DFT results

Task: estimate the r2SCAN on HSE06 geometries result for a defect pair of Ti incorporated on the Al sublattice and C incorporated on the N sublattice in AlN (charge -1, spin 1/2, about Cs symmetry, nucleus: Al with 1 C at 1.89 Å and 3 N at 1.90 to 1.91 Å, 3.14 Å from the atom with the most spin, mean of 2 alike).
Answer: ²⁷Al nuclear quadrupole coupling constant (NQCC) -7.44 MHz and integrated spin magnetization in the atom's Voronoi volume 0.003 electrons

Q: What does DD-PBE0 on HSE06 geometries give for a defect pair of N incorporated on the O sublattice and Al incorporated on the Zr sublattice in HfZrO<sub>4</sub> [Pc] (polar orthorhombic phase, Hf and Zr in alternate (001) planes, charge +1, spin 1/2, on the O site with 1 Hf and 2 Zr at a mean 2.11 Å, about C1 symmetry, nucleus: Al with 4 O at 1.81 to 2.01 Å and 1 N at 1.93 Å, part of the defect, 1.93 Å from the atom with the most spin)?
A: The ²⁷Al nuclear quadrupole coupling constant (NQCC) is -9.74 MHz and the integrated spin magnetization in the atom's Voronoi volume is -0.004 electrons.

Q: What does PBEsol on HSE06 geometries give for a defect pair of W incorporated on the Hf sublattice and Al incorporated on the Hf sublattice in m-HfO<sub>2</sub> (charge 0, spin 1/2, about C1 symmetry, nucleus: Al with 6 O at 1.85 to 2.18 Å, part of the defect, 3.8 Å from the atom with the most spin)?
A: The ²⁷Al nuclear quadrupole coupling constant (NQCC) is -4.11 MHz and the integrated spin magnetization in the atom's Voronoi volume is 0.001 electrons.

Task: estimate the PBEsol on HSE06 geometries result for a defect pair of Si incorporated on the Al sublattice and Hf incorporated on the Al sublattice in θ-Al<sub>2</sub>O<sub>3</sub> (charge +1, spin 1/2, on the Al site with 4 O at a mean 1.77 Å and the Al site with 6 O at a mean 1.93 Å, about Cs symmetry, nucleus: Al with 6 O at 1.84 to 2.01 Å, 4.38 Å from the atom with the most spin) (remark: this charge is never the stable one; the sign means little, as η is near 1).
Answer: ²⁷Al nuclear quadrupole coupling constant (NQCC) -4.42 MHz

Q: What does HSE06 give for Al incorporated on the Y sublattice in cubic Y<sub>2</sub>O<sub>3</sub> (charge +2, spin 1, on the Y site with 6 O at a mean 2.28 Å, about C2 symmetry, nucleus: Al with 4 O at 1.82 to 1.86 Å, part of the defect, 2.89 Å from the atom with the most spin)?
A: The ²⁷Al nuclear quadrupole coupling constant (NQCC) is -1.99 MHz, the EFG asymmetry parameter η is 0.40, the integrated spin magnetization in the atom's Voronoi volume is -0.011 electrons, the net s-electron spin within the atom's projector augmented-wave sphere is -0.001 electrons, the atomic p spin population ρ<sub>p</sub> (PAW sphere) is -0.003 electrons and the d-orbital spin population in the atom's PAW sphere is -0.002 electrons.

Task: estimate the PBEsol on HSE06 geometries result for a defect pair of substitutional Se and substitutional Al in Si (charge 0, spin 1/2, about C3v symmetry, nucleus: Al with 3 Si at 2.41 Å and 1 Se at 2.55 Å, part of the defect, 4.04 Å from the atom with the most spin) (remark: probably depends on the cell's size).
Answer: ²⁷Al nuclear quadrupole coupling constant (NQCC) 18.1 MHz and integrated spin magnetization in the atom's Voronoi volume 0.024 electrons